Calculated properties

Crystal; Case; Theory; Remark; Participation of the named motion in the band [%]
Ge(100)-(2×1)-H phase with all dimers doubly occupied as H–Ge–Ge–H; "band of the wag of CH2 bonded to C and N (mixed with the umbrella of CH3 bonded to C; one mode per cell) at the reacting site after the step Ge-H* + Hf(NEtMe)4 → Ge-NEtMe* + HfH(NEtMe)3, cell area 1.3 nm²"; r²SCAN+rVV10; the product may have lower forms; 61
GaN(10-10), with one NH2 on each top Ga and one H on each top N; band of the wag of NH2 bonded to Ga and Hf (one mode per cell) at the reacting site after the step N-H* + HfCl4 → N-HfCl3* + HCl, 1.0 nm² cell; r²SCAN+rVV10; the product may have lower forms; 68
amorphous SiO2 with a surface OH density of 4.1 nm⁻²; "band of the rock of CH3 bonded to C (mixed with the rock of CH3 bonded to N; C-C stretch of CH3 bonded to C; the highest in wavenumber of 3 such; 3 modes per cell) at the reacting site before the step O-H* + O-Hf(NEtMe)3* → (O)2Hf(NEtMe)2* + HNEtMe (earlier: Hf(NEtMe)4 binds at O-H and loses NEtMe as HNEtMe), cell area 1.5 nm²"; r²SCAN+rVV10; one small patch, and a learned potential made the glass; 38
Al(111) with no preadsorbed species; "band of the skeletal bend at C bonded to O and Ru (mixed with the skeletal bend at Ru bonded to three Al and six C; symmetric Ru-C stretch of C bonded to O and Ru; the 2nd highest in wavenumber of 3 such; 2 modes per cell) at the reacting site after the step Ru(dmbd)(CO)3 → Ru(dmbd)(CO)2* + CO* (dmbd = 2,3-dimethylbutadiene), cell area 1.1 nm²"; r²SCAN+rVV10; the product may have lower forms; 39
AlN(10-10), with one NH2 on each top Al and one H on each top N; "band of the Hf-N stretch of NH2 bonded to Hf (mixed with the antisymmetric Al-N stretch of NH bonded to three Al; one mode per cell) at the reacting site before the step N-H* + N-Hf(NH2)3* → (N)2Hf(NH2)2* + NH3 (earlier: HfCl4 binds at N-H and loses Cl as HCl, then NH3 replaces the grafted group's Cl with NH2, releasing HCl (three times)), 0.9 nm² cell"; r²SCAN+rVV10; less sure, as it couples to atoms that were held; 31
Si(100)-(2×1)-H phase with all dimers doubly occupied as H–Si–Si–H; "band of the skeletal bend at N bonded to two C and Hf (mixed with the skeletal bend at Hf bonded to three N and Si; the 2nd highest in wavenumber of 3 such; one mode per cell) at the reacting site after the step Si-H* + Hf(NEt2)4 → Si-Hf(NEt2)3* + HNEt2, cell area 1.2 nm²"; r²SCAN+rVV10; the product may have lower forms; 41
amorphous InGaZnO4 with a surface OH density of 6.9 nm⁻²; "band of the bend of OH bonded to Ga and In (the lower in wavenumber of 2 such; one mode per cell) at the reacting site before the step O-H* + O-SiMe2(NMe2)* → (O)2SiMe2* + HNMe2 (earlier: SiMe2(NMe2)2 binds at O-H and loses NMe2 as HNMe2), cell area 1.2 nm²"; r²SCAN+rVV10; one small patch, and a learned potential made the glass; 55
β-Si3N4(0001) with 6.0 NH2 and 6.0 NH per nm²; "band of the Si-N stretch of NH2 bonded to Si (mixed with the motion of the slab's own bonds; 6 modes per cell) at the reacting site before the step N-MoF5* + NH3 → N-MoF4(NH2)* + HF (earlier: MoF6 binds at N-H and loses F as HF; one surface proton had also moved), 1.5 nm² cell"; r²SCAN+rVV10; less sure, as it couples to atoms that were held; 73
hydroxyl-terminated MgO(111) (bridging OH, 13.1 nm⁻²); band of the symmetric Hf-N stretch of N bonded to two C and Hf (one mode per cell) at the reacting site after the step O-H* + Hf(NMe2)4 → O-Hf(NMe2)3* + HNMe2, cell area 0.9 nm²; r²SCAN+rVV10; "the product may have lower forms; less sure, as it couples to atoms that were held"; 16
hydroxylated m-HfO2(-111) with 2.3 terminal and 2.3 bridging OH groups per nm²; "band of the torsion of OH bonded to Hf (mixed with the motion of the slab's own bonds; one mode per cell) at the reacting site before the step O-H* + TiCl4 → O-TiCl3* + HCl, cell area 1.3 nm²"; r²SCAN+rVV10; less sure, as it couples to atoms that were held; 63
bare Ru(0001); "band of the skeletal bend at O bonded to Al, C and Ru (mixed with the skeletal bend at Al bonded to C, O and three Ru; rock of CH3 bonded to C; the lower in wavenumber of 2 such; one mode per cell) at the reacting site after the step AlMe2(OiPr) → AlMe(OiPr)* + Me*, 1.0 nm² cell"; r²SCAN+rVV10; the product may have lower forms; 31
Ir(111) with no preadsorbed species; "band of the bend of CH bonded to two C and Ir (mixed with the C-C stretch of CH bonded to two C and Ir; the 3rd highest in wavenumber of 5 such; 2 modes per cell) at the reacting site before the step C5H5* + H* → CpH (earlier: CpH dissociates at a bond to H), cell area 1.0 nm²"; r²SCAN+rVV10; -; 78
Rh(111) with no preadsorbed species; "band of the bend of CH bonded to two C and Ru (mixed with the C-C stretch of CH bonded to two C and Ru; the 3rd highest in wavenumber of 6 such; 2 modes per cell) at the reacting site after the step RuCp2 → Ru(C5H5)* + C5H5*, cell area 1.0 nm²"; r²SCAN+rVV10; the product may have lower forms; 75